DFT results

Ba8Hf7TiO24 (space group P4mm) was studied in DFT (r2SCAN), where its static dielectric constant κ equals 42. Within DFT (r2SCAN), Nb2Ca2O7 (space group P2_1) (remark: without LO-TO splitting) is found to have a maximum zone-center phonon frequency (no LO-TO splitting) of 874 1/cm.